amorphous InGaZnO4 generated with a cooling rate of 3 K/ps, In atom (bonded to 6 O; 3.90 Å from the defect) (the higher in shift of 2 such) at an O vacancy holding one H (charge -1; as H on metal; the missing O was bonded to 1 In, 1 Ga and 1 Zn; nearest metals In at 1.7 Å, Ga at 1.8 Å, Zn at 2.1 Å, Zn at 2.8 Å and Ga at 3.1 Å) | DFT-r2SCAN (remark: not checked against measurements; a learned potential made the glass; metals trap two of the electrons, and in HSE06 such forms are almost never as stable as charge +1; without the cell's charged background, about 0.2 eV higher per unit of positive charge; with the core hole its sign may differ) | In 1s binding energy shift without final-state effects, relative to the In average in the defect-free film: -0.05 eV | initial-state In 1s core-level binding energy shift relative to the same atom in the defect-free structure: -0.13 eV